DFT results

PBEsol gives AuBiSn (space group No. 146) a heat of formation of 0.0 eV atom⁻¹.
PBEsol gives Ag12Ba2Sr (space group No. 69) an electronic density of states near the Fermi level (within about 0.4 eV) of 0.346 states/eV per atom and an alloy formation enthalpy from the I4/mmm parent compounds SrAg4 and BaAg4 of 3.836 meV per atom.
HSE06 predicts that a neutral oxygen interstitial defect in Cs3F6Ir (space group No. 12) (30-atom cell) (remark: doubtful: differences from other cells or methods may come from unequal k-meshes, smearings or other settings) has a highest spin magnetic moment among all atomic sites of 0.764 μB.
PBEsol gives an Al3LaO6(001) slab (space group No. 15) (10.9 Å film) an ionization energy of 6.0 eV.
TM gives a neutral hydrogen interstitial defect in Cr3GaHfSe8 (space group No. 160) (26-atom cell, from the pure elements) (remark: doubtful: it includes the strain energy of another functional's geometry) a formation enthalpy of 0.8 eV.
HSE06 gives tungsten-site rhenium in Ta3W2 (space group No. 139) (1 in 10) a ΔE_sub of -1.2 eV.
HSE06+D3 predicts that a sheet of HfS6Sn2 (space group No. 162) (1 layer) has an ionization energy of 7.5 eV.
vdW-DF3-opt2 gives a N2TiW(11-20) slab (space group No. 156) (7.6 Å film) an electronic density of states near the Fermi level (within about 0.2 eV) of 0.480 states/eV per atom.